Simulation summary

monoclinic HfO$_{2}$:Se (P21/c, Se on 3.12% of anion sites), fully relaxed Hf$_{32}$O$_{62}$Se$_{2}$ supercell by r²SCAN+rVV10 -> average Z*$_{Born}$(Hf) 5.16 e, average Z*$_{Born}$(O) -2.61 e, average Z*$_{Born}$(Se) -1.73 e